Simulation summary

- niobium nitride NbN, (101̄0)-oriented film, ≈8 Å thick, Nb → In substitution at the outermost Nb sites: PBE work function Φ 3.93 eV
- KSrCO3F (P-6m2), (11-20) surface, 7.8 Å film: PBEsol electron affinity (EA) 1.82 eV